DFT results

the gas-phase reaction ReCl3 → ReCl2 + Cl
functional: CCSD(T)//PBE0-D3(BJ)
remark: a ground state's spin is unsure
bond strength as the dissociation enthalpy at T = 298 K: 300.3 kJ/mol

oxygen vacancy in amorphous mixed In–Ga oxide, metal ratio In:Ga = 3:1, O-In2Ga2 sites, averaged
functional: DFT-r2SCAN
remark: a learned potential made the glass; not checked against measurements
ΔE relative to the O-site average, q = +2: 0.04 eV

interstitial F at the (112)[1-10] symmetric tilt grain boundary in C11b MoSi2, 1.22 solute atoms per nm²
functional: RPBE
remark: not checked against measurements
segregation energy from the same sort of site in bulk MoSi2 (negative if bound) at the most stable site: -3.17 eV

a-In–Ga–Zn–O with cation ratio In:Ga:Zn = 2:2:1, Zn atom (bonded to 4 O at 1.89 to 2.05 Å), undefected host, quenched structure no. 2
functional: r2SCAN with semicore states
remark: such values missed their lab check; a learned potential made the glass
nuclear quadrupole coupling constant C_Q of ⁶⁷Zn: -18.2 MHz

aqueous cleavage of the Si-O bond of Si(CH(CH3)2)(OH)2-OSiH3 (a cluster model of a low-k film or a silane's monolayer) by OH⁻, extra explicit waters: 3, etchant: 1 M, mechanism: associative
functional: r2SCAN-D4/SMD//B3LYP-D4
remark: this method missed its lab check
Gibbs free energy of the reactant complex relative to the separated reactants at 25 °C: -16.3 kJ/mol
first transition-state free energy referenced to the reactants at infinite separation (silicon–oxygen bond formation, 25 °C): 44.2 kJ/mol
ΔG of the adduct intermediate with respect to the separate reactants at 25 °C: 33.1 kJ/mol
ΔG(isolated reactants → transition state 2) for cleavage of the Si–O bond at 25 °C: 40.4 kJ/mol
free energy of the product complex with respect to the isolated reactants at 25 °C: -14.9 kJ/mol

monoclinic ZrO2 (P21/c), point defect Sn_Zr, charge +1, spin 1/2, about C1 symmetry, nucleus: Zr with 7 O at 2.05 to 2.27 Å, 2.27 Å from the atom with the most spin
functional: DFT-HSE06
remark: the isotropic part lacks core polarization
⁹¹Zr anisotropic hyperfine coupling constant b (A∥ = a + 2b): 0.55 MHz

splitting of CCHCHCHCCHCHC* into CHCHCHC* and CCHCHC* on the (111) face of rhodium with preadsorbed oxygen at 6.0 × 10¹⁴ cm⁻², supercell area of 1.01 nm²
functional: r2SCAN+rVV10//rev-vdW-DF2
remark: the same calculation in rev-vdW-DF2 missed its lab check on clean surfaces' barriers; the layer rearranges into a higher form than its reference, and a lower one may exist; the slab's lower magnetic state isn't used
E_a of the reverse step, with the products adsorbed apart as the reference: 0.85 eV
transition-state energy relative to that on the clean surface, both referenced to the gas phase: 1.53 eV

the gas-phase dissociative electron attachment e⁻ + TaOF3 → TaOF2⁻ + F
functional: PBE0-D3(BJ)//ωB97X-D3(BJ)
remark: not checked against measurements
thermochemical threshold at 0 K: 4.72 eV

pair of neutral Br atoms in vacuum, lowest-energy state found, ratio of the interatomic potential to the unscreened nuclear repulsion
functional: scalar-relativistic r2SCAN
remark: not checked against measurements
screening function Φ(R = 1.3 Å): 0.00320
screening function Φ(R = 1.4 Å): 0.00217
screening function Φ(R = 1.5 Å): 0.00142
screening function Φ(R = 1.6 Å): 0.000863
screening function Φ(R = 1.8 Å): 0.000183
screening function Φ(R = 2 Å): -0.000144

alpha-quartz SiO2, point defect Ir_i, charge +1, spin 1, about C2 symmetry, nucleus: O with 2 Si at 1.61 Å, 3.45 Å from the atom with the most spin, mean of 2 alike
functional: PBEsol on HSE06 geometries
Fermi contact hyperfine coupling a_iso of ¹⁷O: -1.25 MHz
anisotropic ¹⁷O hyperfine coupling constant b (A∥ = a + 2b): -0.56 MHz
e²qQ/h for ¹⁷O: -5.13 MHz
integrated spin magnetization in the atom's Voronoi volume: 0.009 electrons

WS2 (2H polytype, P63/mmc) containing 7.7×10²⁰ V atoms per cm³ on 4.17% of its W lattice sites, periodically doped bulk layered solid, neutral dopants, cell held at the pristine r2SCAN+rVV10 size and shape, no spin-orbit interaction
functional: HSE06 on r2SCAN+rVV10 geometries
remark: not checked against measurements
energy of the conduction valley at 0.25 of the way from K to H relative to the band edge (undoped host): 0.122 eV
change on doping in the energy of the conduction valley at 0.25 of the way from K to H relative to the band edge: -0.045 eV

a-HfO2/a-Al2O3 stack, Al atom (bonded to 4 O at 1.71 to 1.72 Å; 2.2 Å from the defect's centre; 1.5 Å into the amorphous Al2O3 from the interface) at an O vacancy (charge +2; 1.9 Å into the amorphous Al2O3 from the interface) in a stack
functional: HSE06 ΔSCF
remark: atoms' shifts narrowly missed their lab check; one small model of the interface; includes a wider rearrangement of the stack; the frozen core made Al's shifts 12% off in test molecules
Al 2p CLS vs. mean BE inside defect-free a-Al2O3: -0.06 eV

Al-substituted Mo(100) (one host atom replaced in the top layer)
functional: BEEF-vdW on rescaled rev-vdW-DF2 geometries
remark: the same calculation in rev-vdW-DF2 missed its lab check on pure metals
formation energy of substitutional Al on the Mo site (referenced to the elemental solids): -1.51 eV
impurity segregation energy, E(this site) − E(same site type 4.6 Å deep): -1.36 eV

O vacancy with 2 N in place of 2 O beside it near the interface of amorphous Al2O3 on amorphous InGaZnO4, at a depth of 1.5 Å in amorphous InGaZnO4 from interface 1
functional: HISS
remark: one site in one model; the same calculation in HSE06 missed its lab check
(+3/+2) charge transition level above the VBM of amorphous InGaZnO4: 1.79 eV

pair of neutral Y and Lu atoms in vacuum, μ < 0 if Lu is δ−, lowest-energy electronic solution found
functional: scalar-relativistic r2SCAN
dipole moment at a separation of 0.8 Å: -1.60 D
dipole moment at a separation of 0.9 Å: -1.29 D
dipole moment at a separation of 1 Å: 0.03 D
dipole moment at a separation of 1.1 Å: -0.16 D
dipole moment at a separation of 1.2 Å: -0.40 D
dipole moment at a separation of 1.3 Å: -0.53 D

zincblende ZnTe, point defect Ge_Te
functional: DD-RSH-CAM
shortest Ge–Zn bond length, q = -2: 2.36 Å
distance of the Ge atom from the lattice site, charge -2: 0.04 Å